DFT results

According to derived from the Bethe-Salpeter equation (on r2SCAN's bands) and from G0W0 with the Bethe-Salpeter equation (from r2SCAN), SbAs₇Cl₂₀ (space group P1, #1) has a ΔEST/ES of 61 %.